Bi<sub>2</sub>Sn<sub>3</sub>Te<sub>2</sub>S<sub>4</sub> (space group No. 166)
functional: HSE06
theoretical E<sub>g</sub> (monolayer): 0.55 eV

barium manganese tetrafluoride (BaMnF<sub>4</sub>) (space group No. 36), (100) slab, BaMnF<sub>4</sub>-terminated, with BaMnF<sub>4</sub> beneath
functional: r²SCAN+U
local magnetic moment of the topmost Mn atoms: 4.15 μB

ordered ZnTe<sub>0.125</sub>Se<sub>0.875</sub> (space group No. 216), point defect Se<sub>i</sub>
functional: HSE06
remark: further charges may be stable
(2+/0) level relative to the valence band maximum: 0.20 eV
(2+/0) level's depth below the conduction band minimum: 1.87 eV

orthorhombic iron diselenide, point defect N<sub>Se</sub>, Δμ at the growth limit of lowest defect ΔH<sub>f</sub>
functional: r²SCAN with HSE06 band edges
remark: further charges may be stable
formation energy for E<sub>F</sub> in the middle of the band gap: 4.24 eV

CuCo<sub>4</sub>GaS<sub>8</sub> (110) (space group No. 216), CuCo<sub>2</sub>GaS<sub>4</sub>-terminated, with 2 S beneath, from the bulk band edges
functional: HSE06
electron affinity (EA): 4.17 eV

hafnium dioxide (HfO<sub>2</sub>) (space group No. 29), F<sub>O</sub>–V<sub>Hf</sub> pair
functional: PBE0
remark: F_O–v_Hf(+1) can rearrange into a lower defect; the host may rearrange around F_O–v_Hf(+1); F_O–v_Hf can rearrange into a lower defect; v_Hf(0) can rearrange into a lower defect; the host may rearrange around v_Hf(0); v_Hf can rearrange into a lower defect
complex binding energy for F<sub>O</sub><sup>+</sup> + V<sub>Hf</sub><sup>0</sup> ⇌ (F<sub>O</sub>-V<sub>Hf</sub>)<sup>+</sup> (energy cost of separating the pair): 0.60 eV

Ga<sub>7</sub>BN<sub>8</sub> (space group No. 8), point defect V<sub>N</sub>, Wyckoff position 4b at (0.08, 0.28, 0.53)
functional: DD-RSH-CAM
remark: further charges may be stable
(2+/+) level relative to the valence band maximum: 0.75 eV
(2+/+) level's depth below the conduction band minimum: 3.10 eV

palladium monoselenide (PdSe) (space group No. 84), (121) slab, Se-terminated, with Se and Pd beneath
functional: r²SCAN
average surface stress (f<sub>xx</sub> + f<sub>yy</sub>)/2 (positive in tension): 0.3 N/m